Calculations on an In atom (neighbours O at 2.07, 2.15, 2.23, 2.24, 2.25 and 2.34 Å; nearest metal Ga at 3.09 Å; 4.01 Å from the defect) at an O vacancy (charge +1; the missing O was bonded to 2 In and 1 Zn; nearest metals In at 2.1 Å, In at 2.1 Å, Zn at 2.7 Å, Zn at 3.6 Å and Zn at 3.7 Å) in amorphous InGaZnO4 of low density (5.53 g/cm³) with r²SCAN (remark: a learned potential made the glass; it may ionize in a larger cell; this form is never the stable one in HSE06) yield a net s spin on the atom (in its PAW sphere) of 0.002 electrons, a net p spin on the atom (in its PAW sphere) of -0.001 electrons and a net d spin on the atom (in its PAW sphere) of 0.000 electrons.